CaZrO3 (calcium zirconate) (space group Cmcm); r2SCAN+rVV10; net magnetic moment μ: 0.00 μ_B/atom
Ti8ON7 (space group Fm-3m); r2SCAN+rVV10; net magnetic moment μ: 0.00 μ_B/atom
MgCu2GeSe4 (space group Pmn2_1); DFT-r2SCAN; net magnetic moment μ: 0.00 μ_B/atom
Sr2Ta2O7 (strontium pyrotantalate) (space group Cmcm); DFT-HSE06; net magnetic moment μ: 0.00 μ_B/atom